{"compound": "In₇Ni₃", "space_group": "Im3̄m, no. 229", "system": "In-site Pb (4-fold site), substituted fraction x = 1/28", "method": "r2SCAN", "density of states N(E) averaged over approximately E_F ± 0.4 eV [states/eV per atom]": 0.261}
{"compound": "NaAuS2O8", "space_group": "P21/c", "system": "neutral S-on-Au antisite, 48-atom cell", "method": "HSE06", "calculated widest band gap in the vicinity of the Fermi level [eV]": 2.596, "calculated energy of the lowest unoccupied state relative to the highest occupied state [eV]": 2.538, "net magnetic moment of the simulation cell (spin only) [Bohr magnetons]": 1, "largest local magnetic moment (spin contribution) [Bohr magnetons]": 0.265}
{"compound": "SrB2PtO6", "space_group": "R-3", "method": "BLYP", "calculated widest band gap in the vicinity of the Fermi level [eV]": 2.311, "calculated energy of the lowest unoccupied state relative to the highest occupied state [eV]": 2.311}
{"compound": "BCa₃O₃P", "space_group": "P6₃/mmc, no. 194", "system": "B-site Ge, substituted fraction x = 1/6", "method": "r2SCAN", "net magnetic moment of the simulation cell (spin only) [Bohr magnetons]": 1, "largest local magnetic moment (spin contribution) [Bohr magnetons]": 0.120}
{"compound": "ZrTiNi2Ge2", "space_group": "R3m", "method": "PBEsol", "calculated band gap [eV]": 0.68}
{"compound": "Hf₂Si", "space_group": "I4/mcm, no. 140", "method": "r2SCAN-L", "density of states N(E) averaged over approximately E_F ± 0.2 eV [states/eV per atom]": 0.370}
{"compound": "C₃Si₄Sn₃", "space_group": "Cm, no. 8", "method": "HSE06", "density of states N(E) averaged over approximately E_F ± 0.4 eV [states/eV per atom]": 0.149}
{"compound": "Ni₅Pd(101̄0) surface", "space_group": "P6̄2m, no. 189", "system": "3.8 Å slab", "method": "r2SCAN", "remark": "doubtful: it includes the strain energy of another functional's geometry", "surface energy [J m⁻²]": 2.19}
{"compound": "Pt₄Rh(110) surface", "space_group": "I4/m, no. 87", "system": "13.1 Å slab", "method": "r2SCAN", "surface energy [J m⁻²]": 2.18}
{"compound": "AsP₅", "space_group": "Cm, no. 8", "method": "rev-vdW-DF2", "volume [Å³ per atom]": 20.0}
{"compound": "Ru₅V₃", "space_group": "Pbam, no. 55", "system": "vanadium-site Mo (8-fold site), substituted fraction x = 1/12", "method": "HSE06", "density of states N(E) averaged over approximately E_F ± 0.4 eV [states/eV per atom]": 0.312}
{"compound": "face-centered cubic Pd", "system": "substitutional Re impurity, 3.7% Re-doped", "method": "PBEsol", "density of states N(E) averaged over approximately E_F ± 0.4 eV [states/eV per atom]": 1.492}
{"compound": "Co2In2SnSb", "space_group": "Cm", "method": "PBEsol", "density of states N(E) averaged over approximately E_F ± 0.4 eV [states/eV per atom]": 0.717}
{"compound": "GeNi₃Se₄(100) surface", "space_group": "I4̄2m, no. 121", "system": "5.4 Å slab", "method": "HSE06", "density of states N(E) averaged over approximately E_F ± 0.2 eV [states/eV per atom]": 0.415}
{"compound": "Pt5Au", "space_group": "P4/mmm", "system": "Al substituting for Pt (site 3 of 3), 1 in 20", "method": "r2SCAN+rVV10", "density of states N(E) averaged over approximately E_F ± 0.4 eV [states/eV per atom]": 1.083}
{"compound": "BiGaO₄", "space_group": "Cmmm, no. 65", "system": "O-site Cl (next to 1 Bi and 2 Ga), substituted fraction x = 1/16", "method": "MS-B86bl", "remark": "doubtful: it includes the strain energy of another functional's geometry", "substitution energy [eV]": 1.10}
{"compound": "ZrTi2V3C6", "space_group": "P-1", "system": "neutral C vacancy (next to 2 Ti, 3 V and 1 Zr), 24-atom cell", "method": "r2SCAN", "average outward displacement of the defect's nearest neighbors [Å]": 0.096, "displacement d_max of the most displaced host atom [Å]": 0.159}
{"compound": "HgZn2Te3", "space_group": "I-4m2", "method": "Stillinger-Weber (force field)", "c44 [GPa]": 19.49, "Hill-averaged Poisson ratio": 0.337, "polycrystalline longitudinal sound velocity [km/s]": 3.308, "polycrystalline transverse sound velocity [km/s]": 1.640, "θ_D from the mean sound velocity [K]": 176.3}
{"compound": "Sc3CoGa3Ge2", "space_group": "P31m", "method": "r2SCAN", "density of states N(E) averaged over approximately E_F ± 0.4 eV [states/eV per atom]": 0.336}
{"compound": "Mg2Zn3Se2Te3", "space_group": "R3m", "system": "(11-20) surface, 4.3 Å film", "method": "PBEsol", "E_vac − E_VBM [eV]": 5.48}
{"compound": "Au8Sn", "space_group": "I4/mmm", "method": "PBEsol", "volume [Å³ per atom]": 17.6}
{"compound": "K2HgTe2", "space_group": "C2/m", "system": "(010) surface, 7.0 Å film", "method": "r2SCAN+D3(BJ)-ATM", "EA [eV]": 2.70}
{"compound": "Ga₃InO₈Pb₂", "space_group": "R3̄m, no. 166", "method": "PBEsol", "E_form [eV per atom]": -1.58}
{"compound": "CrRu2Pt3", "space_group": "Amm2", "method": "LDA", "density of states N(E) averaged over approximately E_F ± 0.4 eV [states/eV per atom]": 1.102}